{"compound": "α-cristobalite SiO₂(101) slab with single (Q3) silanols at a coverage of 4.9 nm⁻²", "system": "C atom (in C6H20HfLaN3O2; bonded to 3 H, N and La) of the adsorbed product of the step La-O-H* + Hf(NMe2)4 → La-O-Hf(NMe2)3* + HNMe2 (earlier: LaCp3 binds at O-H and loses Cp as CpH, then H2O replaces the grafted group's Cp with OH, releasing CpH (twice)), coverage = 0.61/nm2", "method": "r2SCAN+rVV10", "remark": "the product may have lower forms", "shortest bond length C-H [Å]": 1.10, "longest bond length C-H [Å]": 1.11, "bond length C-N [Å]": 1.46, "bond length C-La [Å]": 3.14, "height above the adsorbate-free surface's top heavy atom [Å]": 3.7}
{"compound": "adsorbate-free Ru(0001)", "system": "C atom (in C2H6N; bonded to 3 H and N; C-N 1.44 Å) of the adsorbed product of the step Ta(NMe2)5 → Ta(NMe2)4* + NMe2*, coverage = 0.99/nm2", "method": "r2SCAN+rVV10", "remark": "the product may have lower forms", "shortest bond length C-H [Å]": 1.09, "longest bond length C-H [Å]": 1.10, "height above the adsorbate-free surface's top heavy atom [Å]": 2.7}